Computed values

crystal, system, functional, remark, quadrupolar coupling C_Q(²H) [MHz], EFG asymmetry parameter η
low-density amorphous structure of InGaZnO4 at 5.24 grams per cubic centimetre, "H atom (neighbours Zn at 1.59 Å (which has 3 O), Zn at 1.71 Å (3 O); nearest O at 2.67 and 2.88 Å) at interstitial H (charge -1; as H on metal; nearest metals Zn at 1.6 Å, Zn at 1.7 Å, In at 3.3 Å, Zn at 3.4 Å and Zn at 3.4 Å)", HSE06 on r2SCAN geometries, "such values missed their lab check, which had only other elements; a learned potential made the glass; usually not the lowest form at this charge", 0.081, 0.32
amorphous oxide of In and Zn in the atomic ratio 1:3, "H atom (neighbours Zn at 1.68 Å (which has 3 O), Zn at 1.72 Å (3 O); nearest O at 2.74 and 2.90 Å) at an O vacancy holding one H (charge +1; as H on metal; the missing O was bonded to 1 In and 3 Zn; nearest metals Zn at 2.0 Å, Zn at 2.0 Å, In at 2.4 Å, Zn at 2.4 Å and Zn at 3.2 Å)", HSE06 on r2SCAN geometries, "such values missed their lab check, which had only other elements; a learned potential made the glass", 0.050, 0.62
"In-Ga-Zn oxide (amorphous, 10:1:1 metal atomic ratio)", "H atom (neighbours In at 1.93 Å (which has 4 O), In at 1.97 Å (4 O); nearest O at 2.88 and 2.90 Å) at an O vacancy holding two H (charge +2; as one H on metal and a hydroxyl; the missing O was bonded to 3 In and 1 Zn; nearest metals In at 1.9 Å, In at 2.3 Å, Zn at 2.6 Å, In at 2.8 Å and In at 3.4 Å)", HSE06 on r2SCAN geometries, "such values missed their lab check, which had only other elements; a learned potential made the glass", 0.053, 0.15
"In-Ga-Zn oxide (amorphous, 5:1:6 metal atomic ratio)", "H atom (neighbours Zn at 1.74 Å (which has 4 O), Zn at 1.74 Å (3 O), Zn at 1.77 Å (4 O); nearest O at 2.51 and 2.59 Å) at interstitial H (charge -1; as H on metal; nearest metals Zn at 1.7 Å, Zn at 1.7 Å, Zn at 1.8 Å, In at 2.9 Å and Zn at 3.3 Å)", LAK on r2SCAN geometries, "such values missed their lab check, which had only other elements; a learned potential made the glass; usually not the lowest form at this charge; includes a lasting rearrangement of the glass", -0.027, 0.80
amorphous oxide of Ga and Zn in the atomic ratio 1:5, "H atom (neighbours Zn at 1.68 Å (which has 3 O), Zn at 1.77 Å (3 O); nearest O at 2.67 and 2.90 Å) at an O vacancy holding two H (charge +2; as one H on metal and a hydroxyl; the missing O was bonded to 4 Zn; nearest metals Zn at 2.1 Å, Zn at 2.2 Å, Zn at 2.3 Å, Zn at 2.8 Å and Zn at 3.7 Å)", HSE06 on r2SCAN geometries, "such values missed their lab check, which had only other elements; a learned potential made the glass", 0.046, 0.67
amorphous In-Ga oxide (In:Ga = 1:1), "H atom (neighbours Ga at 1.64 Å (which has 4 O), In at 2.09 Å (5 O); nearest O at 2.48 and 2.54 Å) at an O vacancy holding one H (charge -1; as H on metal; the missing O was bonded to 1 In and 2 Ga; nearest metals In at 1.5 Å, Ga at 1.7 Å, Ga at 2.7 Å, Ga at 3.5 Å and In at 3.7 Å)", LAK on r2SCAN geometries, "such values missed their lab check, which had only other elements; a learned potential made the glass; metals trap two of the electrons, and in HSE06 such forms are almost never as stable as charge +1", 0.071, 0.17
amorphous oxide of In and Ga in the atomic ratio 1:5, "H atom (of a hydroxyl; nearest O at 0.965 and 2.31 Å; its O has Ga at 1.94 Å (which has 5 O), In at 2.18 Å (5 O)) at interstitial H (charge -1; as a hydroxyl; nearest metals Ga at 2.4 Å, Ga at 2.7 Å, In at 2.7 Å, Ga at 2.9 Å and Ga at 3.6 Å)", r²SCAN, "such values missed their lab check, which had only other elements; a learned potential made the glass; metals trap two of the electrons, and in HSE06 such forms are almost never as stable as charge +1; includes a lasting rearrangement of the glass", 0.304, 0.06
amorphous oxide of In and Zn in the atomic ratio 2:1, "H atom (neighbours Zn at 1.71 Å (which has 4 O), In at 1.87 Å (4 O); nearest O at 2.70 and 2.76 Å) at an O vacancy holding two H (charge 0; as two H on metals; the missing O was bonded to 2 In and 2 Zn; nearest metals In at 2.1 Å, Zn at 2.2 Å, Zn at 2.3 Å, In at 2.3 Å and Zn at 3.3 Å)", r²SCAN, "such values missed their lab check, which had only other elements; a learned potential made the glass", 0.076, 0.09
"In-Ga-Zn oxide (amorphous, 3:1:2 metal atomic ratio)", "H atom (of a hydroxyl; nearest O at 0.972 and 2.23 Å; its O has In at 2.17 Å (which has 5 O), In at 2.29 Å (5 O), In at 2.38 Å (5 O)) at an O vacancy holding two H (charge +2; as one H on metal and a hydroxyl; the missing O was bonded to 4 In; nearest metals In at 2.0 Å, In at 2.2 Å, In at 2.3 Å, In at 2.5 Å and Ga at 3.5 Å)", LAK on r2SCAN geometries, "such values missed their lab check, which had only other elements; a learned potential made the glass; includes a lasting rearrangement of the glass", 0.280, 0.05
"In-Ga-Zn oxide (amorphous, 1:4:1 metal atomic ratio)", "H atom (neighbours Ga at 1.57 Å (which has 4 O); nearest O at 2.56 and 2.74 Å; H at 2.10 Å) at an O vacancy holding two H (charge 0; as two H on metals; the missing O was bonded to 1 In and 2 Ga; nearest metals Ga at 2.1 Å, Ga at 2.4 Å, In at 2.5 Å, Ga at 2.9 Å and Ga at 3.3 Å)", LAK on r2SCAN geometries, "such values missed their lab check, which had only other elements; a learned potential made the glass", 0.072, 0.08
"In-Ga-Zn oxide (amorphous, 1:1:2 metal atomic ratio)", "H atom (neighbours Zn at 1.53 Å (which has 3 O), In at 1.97 Å (5 O); nearest O at 2.52 and 2.65 Å) at interstitial H (charge -1; as H on metal; nearest metals Zn at 1.5 Å, In at 2.0 Å, In at 3.3 Å, Zn at 3.6 Å and In at 3.7 Å)", r²SCAN, "such values missed their lab check, which had only other elements; a learned potential made the glass; usually not the lowest form at this charge; includes a lasting rearrangement of the glass", 0.108, 0.05
amorphous In-Ga-Zn oxide (In:Ga:Zn = 2:1:2), "H atom (neighbours In at 1.80 Å (which has 4 O), Zn at 1.80 Å (4 O); nearest O at 2.48 and 2.55 Å) at interstitial H (charge -1; as H on metal; nearest metals In at 1.8 Å, Zn at 1.8 Å, In at 3.0 Å, Zn at 3.1 Å and Zn at 3.2 Å)", r²SCAN, "such values missed their lab check, which had only other elements; a learned potential made the glass; usually not the lowest form at this charge", 0.041, 0.79
"In-Ga-Zn oxide (amorphous, 3:2:1 metal atomic ratio)", "H atom (neighbours Ga at 1.70 Å (which has 4 O), In at 1.79 Å (5 O); nearest O at 2.39 and 2.43 Å) at an O vacancy holding one H (charge -1; as H on metal; the missing O was bonded to 2 In and 2 Ga; nearest metals In at 2.0 Å, In at 2.3 Å, Ga at 2.3 Å, Ga at 2.3 Å and In at 2.9 Å)", r²SCAN, "such values missed their lab check, which had only other elements; a learned potential made the glass; it may ionize in a larger cell; metals trap two of the electrons, and in HSE06 such forms are almost never as stable as charge +1", 0.086, 0.18
amorphous oxide of In and Ga in the atomic ratio 3:1, "H atom (of a hydroxyl; nearest O at 0.970 and 2.37 Å; its O has Ga at 1.92 Å (which has 3 O), In at 2.32 Å (6 O), In at 2.34 Å (6 O)) at an O vacancy holding two H (charge +2; as one H on metal and a hydroxyl; the missing O was bonded to 2 In and 2 Ga; nearest metals Ga at 2.0 Å, In at 2.2 Å, Ga at 2.2 Å, In at 2.7 Å and Ga at 3.4 Å)", LAK on r2SCAN geometries, "such values missed their lab check, which had only other elements; a learned potential made the glass", 0.289, 0.04
"In-Ga-Zn oxide (amorphous, 1:3:2 metal atomic ratio)", "H atom (of a hydroxyl; nearest O at 0.969 and 2.21 Å; its O has Ga at 1.87 Å (which has 5 O)) at interstitial H (charge -1; as a hydroxyl; nearest metals Ga at 2.4 Å, Zn at 2.6 Å, In at 3.0 Å, Ga at 3.1 Å and Zn at 3.3 Å)", HSE06 on r2SCAN geometries, "such values missed their lab check, which had only other elements; a learned potential made the glass; metals trap two of the electrons, and in HSE06 such forms are almost never as stable as charge +1; includes a lasting rearrangement of the glass", 0.290, 0.09
amorphous In-Ga-Zn oxide (In:Ga:Zn = 2:3:1), "H atom (neighbours Ga at 1.61 Å (which has 3 O), Ga at 1.87 Å (4 O); nearest O at 2.37 and 2.42 Å) at an O vacancy holding one H (charge +1; as H on metal; the missing O was bonded to 1 In, 2 Ga and 1 Zn; nearest metals Ga at 2.0 Å, Ga at 2.2 Å, Zn at 2.2 Å, In at 2.6 Å and Ga at 2.9 Å)", LAK on r2SCAN geometries, "such values missed their lab check, which had only other elements; a learned potential made the glass; includes a lasting rearrangement of the glass", 0.075, 0.28
"In-Ga-Zn oxide (amorphous, 3:1:1 metal atomic ratio)", "H atom (neighbours Ga at 1.67 Å (which has 4 O), In at 2.06 Å (5 O); nearest O at 2.52 and 2.64 Å) at an O vacancy holding one H (charge +1; as H on metal; the missing O was bonded to 3 In and 1 Ga; nearest metals Ga at 1.7 Å, In at 2.3 Å, In at 2.6 Å, In at 2.7 Å and In at 3.3 Å)", r²SCAN, "such values missed their lab check, which had only other elements; a learned potential made the glass", 0.054, 0.27
amorphous oxide of In and Ga in the atomic ratio 2:1, "H atom (neighbours In at 1.79 Å (which has 4 O), In at 2.02 Å (5 O); nearest O at 2.83 and 2.90 Å) at an O vacancy holding one H (charge -1; as H on metal; the missing O was bonded to 2 In and 1 Ga; nearest metals In at 1.8 Å, In at 2.2 Å, Ga at 2.9 Å, Ga at 3.2 Å and Ga at 3.2 Å)", LAK on r2SCAN geometries, "such values missed their lab check, which had only other elements; a learned potential made the glass; it may ionize in a larger cell; metals trap two of the electrons, and in HSE06 such forms are almost never as stable as charge +1", 0.059, 0.32
"In-Ga-Zn oxide (amorphous, 4:1:1 metal atomic ratio)", "H atom (neighbours Zn at 1.75 Å (which has 3 O), In at 1.90 Å (5 O); nearest O at 2.61 and 2.67 Å) at an O vacancy holding two H (charge 0; as two H on metals; the missing O was bonded to 2 In, 1 Ga and 1 Zn; nearest metals Ga at 2.0 Å, In at 2.4 Å, Zn at 2.4 Å, In at 2.5 Å and In at 3.2 Å)", HSE06 on r2SCAN geometries, "such values missed their lab check, which had only other elements; a learned potential made the glass", 0.068, 0.07
am-In2O3, "H atom (neighbours In at 1.93 Å (which has 5 O), In at 2.03 Å (6 O); nearest O at 2.53 and 2.59 Å) at interstitial H (charge -1; as H on metal; nearest metals In at 1.9 Å, In at 2.0 Å, In at 2.9 Å, In at 3.0 Å and In at 3.2 Å)", LAK on r2SCAN geometries, "such values missed their lab check, which had only other elements; a learned potential made the glass; usually not the lowest form at this charge; the sign means little, as η is near 1", -0.026, 0.90
am-Ga2O3, "H atom (of a hydroxyl; nearest O at 1.006 and 1.57 Å; its O has Ga at 2.00 Å (which has 6 O), Ga at 2.00 Å (5 O), Ga at 2.32 Å (5 O)) at interstitial H (charge +1; as a hydroxyl; nearest metals Ga at 2.4 Å, Ga at 2.5 Å, Ga at 2.6 Å, Ga at 2.6 Å and Ga at 2.7 Å)", r²SCAN, "such values missed their lab check, which had only other elements; a learned potential made the glass", 0.173, 0.01